hafnium (space group No. 194), one fluorine atom captured by a single vacancy, F next to 3 Hf, including the vacancy's formation, F taken from F2 gas | r²SCAN+rVV10 on rescaled r²SCAN geometries (remark: not checked against measurements) | solution energy (without zero-point energy): -2.08 eV | solution energy (with zero-point energy from r2SCAN): -2.06 eV
Nb4N3 (space group I4/mmm), interstitial Ge | PBEsol on r²SCAN geometries (remark: not checked against measurements) | solution energy (against bulk Ge): 3.38 eV
titanium trialuminide (space group No. 139), Cd on the Al site, the lowest of the inequivalent sites | PBEsol on r²SCAN geometries (remark: not checked against measurements) | solution energy (against bulk Cd and bulk Al): 0.99 eV
dimolybdenum carbide (space group No. 60), bound N–vacancy pair, with the vacancy on the C site,, N next to 6 Mo, including the vacancy's formation, N taken from N2 gas, removed C referred to the pure element | RPBE on rescaled r²SCAN geometries (remark: not checked against measurements) | solution energy (without zero-point energy): 0.07 eV | solution energy (with zero-point energy from r2SCAN): 0.09 eV
amorphous-phase Y2Si2O7, one Ar atom, at one cell's lowest site, centred 2.44 Å from the nearest atom of the undisturbed glass, closest contact Ar to O 2.68 Å | rev-vdW-DF2 on r²SCAN+rVV10 geometries (remark: not checked against measurements; a learned potential made the glass) | solution energy (from the free gas, negative if bound): 0.70 eV
titanium diboride (space group No. 191), Zn on the Ti site | optB86b-vdW on r²SCAN geometries (remark: not checked against measurements; may not be converged with the cell's size) | solution energy (against bulk Zn and bulk Ti): 4.99 eV
zirconium disilicide (space group No. 63), Mg on the Si site, the lowest of the inequivalent sites | RPBE on r²SCAN geometries (remark: not checked against measurements) | solution energy (against bulk Mg and bulk Si): 0.61 eV
MoC (space group P-6m2), Ta on Mo's site, rich limits set by the pure elements or spontaneous vacancies, ignoring other compounds | RPBE on r²SCAN geometries (remark: not checked against measurements) | solution energy (Mo-rich, Ta from bulk Ta): -0.18 eV | solution energy (C-rich, Ta from bulk Ta): -0.55 eV
added Bi atom in a-SiN:H (H content 20 at.%), charge +1, Fermi level at mid-gap, mean over cells' lowest sites | r²SCAN+rVV10 on r²SCAN geometries (remark: not checked against measurements; the glass is a bond-switching model; the guest binds to a flaw of the glass in some cells) | solution energy (against bulk Bi): 2.33 eV | solution energy (against a free Bi atom): -0.22 eV
iridium monosilicide (space group No. 62), Hf on the Si site, rich limits set by the pure elements or spontaneous vacancies, ignoring other compounds | r2SCAN (remark: not checked against measurements) | solution energy (Ir-rich, Hf from bulk Hf): -0.86 eV | solution energy (Si-rich, Hf from bulk Hf): 0.60 eV
niobium nitride (space group No. 187), Ta interstitial defect | PBEsol on r²SCAN geometries (remark: not checked against measurements; the whole cell distorts, so it may depend on the cell's size; it pushes an atom of Nb off its site) | solution energy (against bulk Ta): 11.31 eV
additional phosphorus atom in the amorphous NbN matrix, relaxed from the largest voids, mean over sites | r2SCAN (remark: not checked against measurements; a learned potential made the glass; the glass settled further at some sites) | solution energy (against bulk P): 0.76 eV
rhodium silicide (space group No. 62), Sn on the Si site, rich limits set by the pure elements or spontaneous vacancies, ignoring other compounds | RPBE on r²SCAN geometries (remark: not checked against measurements) | solution energy (Rh-rich, Sn from bulk Sn): -0.17 eV | solution energy (Si-rich, Sn from bulk Sn): 1.41 eV
additional molybdenum atom in the amorphous As2Se3 matrix, charge +2, Fermi level at mid-gap, mean over cells' lowest sites | r2SCAN (remark: not checked against measurements; a learned potential made the glass; the guest binds to a flaw of the glass in some cells) | solution energy (against bulk Mo): 0.29 eV | solution energy (against a free Mo atom): -5.33 eV
tantalum nitride (space group No. 187), Zn on the Ta site | r2SCAN (remark: not checked against measurements) | solution energy (against bulk Zn and bulk Ta): 4.25 eV
zirconium nitride (space group No. 225), Sb on the Zr site | RPBE on r²SCAN geometries (remark: not checked against measurements) | solution energy (against bulk Sb and bulk Zr): 6.68 eV